Simulation summary

## Cu3AlGa2S6 (C2/m, No. 12)
LDA+U results
remark: doubtful
hole effective mass mh* harmonically averaged over directions: 0.576 m_0